DFT results

compound & case & functional & remark & core-level O 1s binding energy (from the vacuum level of the adsorbate-free surface, calibrated to one measured line) [eV] & core-level O 1s binding-energy shift (relative to the substrate's own line) [eV] & initial-state part of the O 1s shift (relative to the substrate's own line) [eV] & final-state (screening) part of the O 1s shift (relative to the substrate's own line) [eV] \\
\hline
silanol-terminated SiO$_{2}$ (α-cristobalite, (101) face) with 4.9 single ≡Si–OH sites per nm² & surface O atom (bonded to H and Si, and to La of the adsorbate; level with the adsorbate-free surface's top heavy atom) beside the adsorbed product of the step La-O-H* + Hf(NMe2)4 → La-O-Hf(NMe2)3* + HNMe2 (earlier: LaCp3 binds at O-H and loses Cp as CpH, then H2O replaces the grafted group's Cp with OH, releasing CpH (twice)), coverage 0.61 per nm² & r2SCAN ΔSCF on r2SCAN+rVV10 geometries & its lab check passed, but had no case like this; the product may have lower forms & 539.01 & 1.04 & 0.81 & 0.23 \\